Simulation summary

Compound  Space group  System  Theory  Remark  Result
MgCdS<sub>2</sub>  No. 156  (11-20) surface plane, film thickness 4.1 Å  DFT (PBE)  -  mean distance to the nearest neighbour 2.407 Å; distance between the film's outermost nuclei 2.474 Å; shortest distance between two atoms 2.380 Å
SnPb<sub>3</sub>O<sub>4</sub>  No. 107  nanosheet, 3L  rVV10  -  calculated smallest direct gap 0.905 eV
ScCoSi  No. 62  (010) surface plane, film thickness 5.9 Å  DFT (PBE)  -  density of states within about 0.2 eV of the Fermi level 0.674 states/eV per atom
Ta<sub>3</sub>C<sub>2</sub>P  No. 155  -  DFT (PBEsol)  -  bulk modulus 258 GPa
Zn<sub>4</sub>Se<sub>2</sub>TeS  No. 121  -  DFT (PBEsol)  -  volume 22.8 Å³ per atom
Nb<sub>2</sub>Mo<sub>3</sub>  No. 12  (100) surface plane, film thickness 6.5 Å  r2SCAN+SOC  -  density of states within about 0.2 eV of the Fermi level 1.121 states/eV per atom
NaSnN  No. 186  Sb<sub>Sn</sub>, with 25% antimony  DFT (PBEsol)  doubtful  net spin moment of the cell 0.259 μB; largest spin moment on one atom 0.079 μB
MgCd<sub>5</sub>S<sub>6</sub>  No. 157  -  PBEsol+D3  -  energy of mixing from CdS and MgS in the P63mc structure 0.883 meV/atom